DFT results

β-Li3TaO4 [C2/c], Co substituting for Li (site 3 of 3), 1 in 12 / WC (remark: doubtful: it includes the strain energy of another functional's geometry) / ΔE_sub 4.1 eV
MgPt2In [P4/mmm, #123], point defect Hg_{In}, 1 out of 8 / GGA-PBEsol / ΔE_sub 0.5 eV
wurtzite GaN [P63mc, #186], point defect Sb_{Ga}, 1 out of 18 / r2SCAN meta-GGA / ΔE_sub 4.9 eV
Ba2TiNbO6 [Fm-3m, #225], point defect Pb_{Ti}, 1 out of 4 / r2SCAN meta-GGA (remark: doubtful) / ΔE_sub 6.8 eV
A15 Ta3Au [Pm-3n], Mn substituting for Ta, 1 in 24 / GGA-PBEsol / ΔE_sub 0.4 eV
CaPd4Bi2 [P42/mnm], Sr substituting for Ca, 1 in 4 / SevenNet-0 (machine-learned potential) / ΔE_sub -0.1 eV
Ba2OFAt [C2/m, #12], point defect La_{Ba} (5-fold site), 1 out of 12 / r2SCAN meta-GGA / ΔE_sub 0.0 eV
B2 CoGa [Pm-3m], Au substituting for Co, 1 in 16 / r2SCAN meta-GGA / ΔE_sub 0.5 eV
Mn2Ir9Rh [P4/mmm], Au substituting for Rh, 1 in 4 / MACE-MPA-0 (machine-learned potential) / ΔE_sub 1.5 eV
Ni3InC [R-3m], Cl substituting for C, 1 in 7 / GGA-PBEsol / ΔE_sub 1.4 eV
delafossite AgInO2 [R-3m, #166], point defect Ca_{In}, 1 out of 7 / PET-OMat-S (machine-learned potential) / ΔE_sub -1.9 eV
Ti5Te4 [I4/m, #87], point defect Ce_{Ti} (12-fold site), 1 out of 15 / GGA-PBEsol / ΔE_sub 0.8 eV